According to r2SCAN+D3(BJ)-ATM, Sr3Ba3AsP2Br3 (Cm, No. 8) has a V/N of 34.6 Å³/atom.
At the PBEsol level, Mg3ZnTe4 (P-43m) shows a lowest optical phonon frequency at Γ (imaginary shown as negative) of 50.57 cm⁻¹.
At the r2SCAN level, Bi2Ba6SbBr3 (C2/m, No. 12) shows an average distance between Sb and its 6 nearest neighbours of 3.429 Å and an average distance between Bi and its 6 nearest neighbours of 3.463 Å.
According to PBEsol+D3(BJ), AgAl3As2Te2 (P-4m2) (remark: doubtful) has an average electronic part of the relative permittivity of 9.565 and a static refractive index n(0) averaged over directions of 3.093.
At the PET-MAD-S 1.6 (machine-learned potential) level, MgAu2SrGe (Imm2, No. 44) shows a V/N of 22.2 Å³/atom.
At the PBEsol level, Li3H3I2ClBr3 (Cm, No. 8) (-0.5% (001) biaxial strain) (remark: without LO-TO splitting) shows a highest optical phonon frequency at Γ of 2385 cm⁻¹.
At the PBEsol level, Mg4CsPAs2 (P4/mmm, No. 123) (+2% (100) biaxial strain) shows a theoretical Eg of 1.23 eV.
At the r2SCAN level, LaYAg2 (Fm-3m) shows a V/N of 25.9 Å³/atom.
At the r2SCAN+D3(BJ) level, C4F12P2 (P-1, No. 2) (at 1 gigapascals) shows a lowest optical phonon frequency at Γ (imaginary shown as negative) of 25.07 cm⁻¹.
According to LDA, GST-124 (R3m, No. 160) ([11-20] axis strained uniaxially by +3%) has a strain energy per atom of 4.922 meV atom⁻¹ and an axial stress under uniaxial loading (tensile positive) of 1.725 GPa.
According to HSE06, calcium metastannate (R3c, No. 161) has an E_form of -2.27 eV per atom.
At the r2SCAN level, AlGaIn2Sb3As (P1, No. 1) (+2% (001) biaxial strain) shows a maximum first-shell bond length around aluminum of 2.703 Å and an out-of-plane strain ε⊥ for the (001) orientation of -2.015 %.
At the HSE06 level, Sc2GaAl3 (R-3m) shows a DOS within ~0.2 eV of EF of 0.436 states/eV per atom.
At the HSE06 level, CdPb3SSe3 (Cm, No. 8) shows an E_form of -0.59 eV per atom.
At the LDA level, Sn2TiSe6 (P-31m, No. 162) (remark: doubtful: it relaxed to a cell whose proportions differ from the given one's by over 8%; without LO-TO splitting) shows a highest optical phonon frequency at Γ of 259 cm⁻¹.
According to HSE06, WRuCoPd (Pmmm) has a total magnetic moment per atom of 0.42 μ_B/atom.